crystal & case & method & energy difference ΔE with respect to the unstrained lattice [meV per atom] & applied uniaxial stress (σ > 0 for tension) [GPa] \\
\hline
thortveitite-type manganese(II) pyrovanadate & +3% uniaxial strain along [100] & SevenNet-0 (machine-learned potential) & 1.337 & 1.107 \\